interstitial O near the interface of amorphous Al2O3 on amorphous InGa3Zn2O8, 0.9 Å into the amorphous InGa3Zn2O8 from interface 2, bonded to 1 Al + 1 In + 1 O at charge +2, bonded to 1 Ga + 1 In + 1 Zn at charge -2; TASK (remark: one site in one model; shallow levels aren't counted; includes a wider rearrangement of the stack; the defect moves or rebonds away from this site; its depth differs with its charge); stable charge with the Fermi level at the VBM of amorphous InGa3Zn2O8: 0.00 e; stable charge with the Fermi level at the CBM of amorphous InGa3Zn2O8: -2 e